Computed values

- Cd1 O6 Sn1 Zn3 [R3m, no. 160]: DFT (PBEsol) ΔEf -1.35 eV per atom
- Br2 H4 Mo1 Rb2 [I4/mmm, no. 139]: DFT-LDA ΔEf -0.51 eV per atom
- ZrNbGa4 [F-43m]: DFT (PBEsol) ΔEf -0.37 eV per atom
- Ga2 Pd1 Pt1 Sr1 [I-4m2, no. 119]: DFT (PBEsol) ΔEf -0.76 eV per atom